1. chromium sulfide chloride, freestanding sheet, 180°-twisted bilayer, Cl-on-Cl stacking: DFT-LDA net spin moment 1.0 μB per atom